First-principles data

When the orthorhombic NbCu3Te2Se2(110) surface (space group Cmm2, #35) is calculated with HSE06, as a correction to r2SCAN+rVV10, the ionisation energy by HSE06 is 4.71 eV and the electron affinity by HSE06 at the most stable face is 3.16 eV.